1. the reaction Zn(C2H5)* + RuF5* → Zn(C2H5)F* + RuF4* on Ru(0001): RPBE//rev-vdW-DF2 (remark: further bonds break past the saddle) transition-state energy relative to the separately adsorbed reactants 0.35 eV
2. *MoF₆ + *Al → *MoF₅ + *AlF on Mo(110): optB88-vdW//rev-vdW-DF2 (remark: the same calculation in rev-vdW-DF2 missed its lab check; an adsorbed state has a lower form, perhaps behind a barrier; the barrier may be too low, as DFT didn't follow the whole path) transition-state energy relative to the separately adsorbed reactants 0.20 eV
3. reaction CuI* + SiH3* → Cu* + SiH3I* on Cu(111): rev-vdW-DF2 (remark: this method missed its lab check) transition-state energy relative to the separately adsorbed reactants 1.02 eV
4. the reaction CH2C(O)CHC(CH)O* + O* → CH2C(O)CHC(C)O* + OH* on Co(0001): r2SCAN+rVV10//rev-vdW-DF2 (remark: the same calculation in rev-vdW-DF2 missed its lab check; its magnetic state may differ from rev-vdW-DF2's) transition-state energy relative to the separately adsorbed reactants 1.43 eV
5. reaction TiCl4* + SiI3* → TiCl3* + SiClI3* on Si-terminated C49-TiSi2(021) (axes a < c < b): r2SCAN+rVV10//rev-vdW-DF2 (remark: the same calculation in rev-vdW-DF2 missed its lab check; the surface itself rearranges; an adsorbate has partly split; close to its periodic image, so may depend on the cell's size; DFT didn't follow the whole path) transition-state energy relative to the separately adsorbed reactants 0.10 eV
6. reaction Cu(acac)2* + H* → Cu(acac)* + Hacac* on Al-terminated θ-CuAl2(001), Hacac: acetylacetone (enol), acac: acetylacetonate: RPBE//rev-vdW-DF2 (remark: a bond is so stretched that an adsorbate may be little more than its pieces; the barrier may be far too high, as the path may not begin at the reactant's lowest pose) transition-state energy relative to the separately adsorbed reactants 2.06 eV
7. reaction TiCl* + H* → Ti* + HCl* on Al-terminated γ-TiAl(110): rev-vdW-DF2 (remark: this method missed its lab check; the top lies below the separated reactants or products) transition-state energy relative to the separately adsorbed reactants 2.51 eV
8. adsorbed MoOCl₄ + adsorbed Si → adsorbed MoOCl₃ + adsorbed SiCl on Si-terminated Mo₅Si₃(110): RPBE//rev-vdW-DF2 transition-state energy relative to the separately adsorbed reactants 0.75 eV
9. F* + H₂* → H* + HF* on Rh(111): optB88-vdW//rev-vdW-DF2 (remark: the same calculation in rev-vdW-DF2 missed its lab check) transition-state energy relative to the separately adsorbed reactants 0.19 eV
10. H₂O* + O* → 2 OH* on the Al/Ir-terminated IrAl(110) surface: r2SCAN+rVV10//rev-vdW-DF2 (remark: the same calculation in rev-vdW-DF2 missed its lab check) transition-state energy relative to the separately adsorbed reactants 0.31 eV
11. formation of CH₃CH(CH₃)CH₃* and Al* from Al(CH₃CH(CH₂)CH₃)* and H* on the Al/Sc-terminated (111) surface of Al₃Sc: r2SCAN+rVV10//rev-vdW-DF2 (remark: the same calculation in rev-vdW-DF2 missed its lab check) transition-state energy relative to the separately adsorbed reactants 1.99 eV
12. hexagonal MoSi₂(101̄1) surface reaction Mo(OH)Cl₄(ad) + H(ad) → MoCl₄(ad) + H₂O(ad) (Si termination): optB88-vdW//rev-vdW-DF2 (remark: the same calculation in rev-vdW-DF2 missed its lab check; the surface itself rearranges; the saddle is only one stage's, and another may be higher; DFT didn't follow the whole path) transition-state energy relative to the separately adsorbed reactants 1.99 eV
13. reaction Pt(MeCp)* + H* → Pt* + MeCpH* on Si-terminated PtSi(011) (axes b < a < c), MeCpH: 1-methylcyclopentadiene: optB88-vdW//rev-vdW-DF2 (remark: the same calculation in rev-vdW-DF2 missed its lab check; the saddle is only one stage's, and another may be higher; DFT didn't follow the whole path; the saddle is mainly another motion than the bond's breaking) transition-state energy relative to the separately adsorbed reactants 1.60 eV
14. reaction Ir(hfac)(CO)2* + O* → Ir(CF3C(O)CC(CF3)O)(CO)2* + OH* on Ir(211), hfac: hexafluoroacetylacetonate: r2SCAN+rVV10//rev-vdW-DF2 (remark: the same calculation in rev-vdW-DF2 missed its lab check) transition-state energy relative to the separately adsorbed reactants 2.29 eV
15. reaction Ni(tmeda)Cl2* + SiH3* → Ni(tmeda)Cl* + SiH3Cl* on Si-terminated NiSi2(111), tmeda: tetramethylethylenediamine: r2SCAN+rVV10//rev-vdW-DF2 (remark: the same calculation in rev-vdW-DF2 missed its lab check; the path may rise further; only an estimate, as no saddle converged; further bonds break past the saddle) transition-state energy relative to the separately adsorbed reactants 1.12 eV
16. step in which adsorbed H₂O and adsorbed Cl react to give adsorbed HCl and adsorbed OH on Co/Si-terminated CoSi(100): optB88-vdW//rev-vdW-DF2 (remark: the same calculation in rev-vdW-DF2 missed its lab check; only an estimate, as no saddle converged; the top lies below the separated reactants or products) transition-state energy relative to the separately adsorbed reactants 0.49 eV
17. formation of CH₃CH(CH₃)CH₃* and Al* from Al(CH₃CH(CH₂)CH₃)* and H* on the Al/Co-terminated (110) surface of CoAl: r2SCAN+rVV10//rev-vdW-DF2 (remark: the same calculation in rev-vdW-DF2 missed its lab check; the slab's lower magnetic state isn't used) transition-state energy relative to the separately adsorbed reactants 1.97 eV
18. step in which adsorbed NH₂ and adsorbed O react to give adsorbed NH and adsorbed OH on Al/Rh-terminated RhAl(110): RPBE//rev-vdW-DF2 transition-state energy relative to the separately adsorbed reactants 1.19 eV
19. step in which adsorbed TaF₅ and adsorbed AlCl₂ react to give adsorbed TaF₄ and adsorbed AlCl₂F on Al-terminated Al₃Ta(110): rev-vdW-DF2 (remark: this method missed its lab check) transition-state energy relative to the separately adsorbed reactants 0.07 eV
20. Al(CH₃CH(CH₂)CH₃)3* + TiCl₄* → Al(CH₃CH(CH₂)CH₃)3Cl* + TiCl₃* on the Al-terminated Al₃Ti(110) surface: r2SCAN+rVV10//rev-vdW-DF2 (remark: the same calculation in rev-vdW-DF2 missed its lab check; may include the slab's own magnetism; the saddle is only one stage's, and another may be higher; DFT didn't follow the whole path) transition-state energy relative to the separately adsorbed reactants 1.43 eV
21. reaction Hf(N(CH3)2)(NH2)* + H* → Hf(NH2)* + HN(CH3)2* on Hf/N-terminated HfN(100): r2SCAN+rVV10//rev-vdW-DF2 (remark: the same calculation in rev-vdW-DF2 missed its lab check; the program warned about an electronic state; the saddle is only one stage's, and another may be higher; DFT didn't follow the whole path) transition-state energy relative to the separately adsorbed reactants 2.91 eV
22. the reaction CH3CCH3* + O* → CH3CCH2* + OH* on W(110): r2SCAN+rVV10//rev-vdW-DF2 (remark: the same calculation in rev-vdW-DF2 missed its lab check) transition-state energy relative to the separately adsorbed reactants 1.28 eV
23. reaction H2O* + O* → 2 OH* on Si-terminated MnP-type RhSi(011) (axes b < a < c): r2SCAN+rVV10//rev-vdW-DF2 (remark: the same calculation in rev-vdW-DF2 missed its lab check; the barrier may be too low, as DFT didn't follow the whole path; a lower minimum lies just before the saddle; the top lies below the separated reactants or products) transition-state energy relative to the separately adsorbed reactants -0.09 eV
24. SiH₄* + Cl* → SiH₃* + HCl* on Si-terminated tetragonal WSi₂(112): rev-vdW-DF2 (remark: this method missed its lab check) transition-state energy relative to the separately adsorbed reactants 1.49 eV